Calculated properties

CdGaAlSTe3 (space group P1, no. 1) | PBEsol | hole conductivity effective mass (directional harmonic mean) 0.531 mₑ | polycrystalline shear modulus in the Voigt-Reuss-Hill approximation 17.71 GPa | VRH-averaged elastic modulus E 44.78 GPa | max. Γ phonon freq. (computed cell) 400.0 1/cm | ν_H 0.264 | v_L (polycrystal) 3.308 km/s
ScInAl2N4 (space group Cm) | r2SCAN (remark: doubtful) | hole conductivity effective mass (directional harmonic mean) 0.661 mₑ
Cs5HBr4 (space group I4/m) | AM05 (remark: doubtful) | hole conductivity effective mass (directional harmonic mean) 3.440 mₑ
RbCsI2Se6 (space group Pm, no. 6) | HSE06 (remark: doubtful) | hole conductivity effective mass (directional harmonic mean) 1.160 mₑ
AcLu3O6 (space group Cm) | r2SCAN (remark: doubtful) | hole conductivity effective mass (directional harmonic mean) 1.336 mₑ
beryllium mercury sulfide (BeHgS2) (space group P-4m2, no. 115) | PBEsol | hole conductivity effective mass (directional harmonic mean) 0.296 mₑ | polycrystalline shear modulus in the Voigt-Reuss-Hill approximation 30.86 GPa | VRH-averaged elastic modulus E 81.60 GPa | elastic stiffness constant C11 118.5 GPa | elastic stiffness constant C12 38.62 GPa
rubidium potassium gold phosphide (RbKAuP) (space group P21/m, no. 11) | PBEsol | hole conductivity effective mass (directional harmonic mean) 1.349 mₑ | polycrystalline shear modulus in the Voigt-Reuss-Hill approximation 10.17 GPa | VRH-averaged elastic modulus E 26.63 GPa | ν_H 0.309 | v_L (polycrystal) 2.689 km/s
Ba4PTe2I (space group I4/mmm, no. 139) | MS-PBEl | hole conductivity effective mass (directional harmonic mean) 0.696 mₑ
cerium tin oxide (CeSn3O8) (space group Pm-3m, no. 221) | optPBE-vdW (remark: doubtful: the gap is so narrow that the bands may be inverted) | hole conductivity effective mass (directional harmonic mean) 1.696 mₑ
Ca2HfOS3 (space group Immm) | r2SCAN | hole conductivity effective mass (directional harmonic mean) 0.558 mₑ
HfSiGe2O8 (space group Cmmm, no. 65) | PBEsol | hole conductivity effective mass (directional harmonic mean) 1.729 mₑ | polycrystalline shear modulus in the Voigt-Reuss-Hill approximation 131.5 GPa | VRH-averaged elastic modulus E 332.1 GPa | ν_H 0.263 | v_L (polycrystal) 7.755 km/s
KTlGe2Br6 (space group R3, no. 146) | r2SCAN | hole conductivity effective mass (directional harmonic mean) 0.395 mₑ